- cubic WMnRuGa intermetallic in F4̄3m: r²SCAN magnetic moment 0.00 μB per atom
- monoclinic PtAu₂Sn₄ intermetallic in C2/m: r²SCAN elastic constant (C46) 19.8 GPa
- orthorhombic Zr₆MnRu₅ intermetallic in Immm: r²SCAN states at the Fermi level per eV per atom of its element (Zr 4d) 0.20, states at the Fermi level per eV per atom of its element (Mn 3d) 0.31, states at the Fermi level per eV per atom of its element (Ru 4d) 0.17
- HfPt5 in Cmmm: r²SCAN (remark: metallic, and in good metals electrons carry most of the heat) bulk over shear modulus 2.82, longitudinal sound speed 4.26 km/s, transverse sound speed 2.09 km/s, mean sound speed 2.35 km/s, Debye temperature 278 K, minimum lattice thermal conductivity 0.74 W/(m K)
- Rh5ZnB2 in Immm: r²SCAN formation energy -0.33 eV per atom
- monoclinic VZnAs₂O₇ in P2₁/c: r²SCAN+U electron mass (along b) 5.3 m_e, electron mass (at 7° from c) 12 m_e, electron mass (at 7° from the normal to the bc plane) 23 m_e
- orthorhombic lutetium bismuth oxide (LuBiO₃) in Pnma: r²SCAN shifted to the HSE06 gap+SOC onset of direct absorption at 1 per μm 3.76 eV, theoretical onset above band gap 0.25 eV, onset of direct absorption at 10 per μm 3.89 eV, direct absorption at 589 nm 0.00 per μm, efficiency of an ideal solar cell 0.5 μm thick by direct absorption 0.5 %
- orthorhombic calcium zirconium fluoride (CaZr₂F₁₁) in Ibam: r²SCAN field gradient Vzz (Ca) 1.84 ×10²¹ V/m², field gradient's asymmetry (Ca) 0.13, quadrupole coupling size (Ca) 1.81 MHz, highest NQR line (Ca) 0.388 MHz, field gradient Vzz (Zr) -8.22 ×10²¹ V/m², field gradient's asymmetry (Zr) 0.64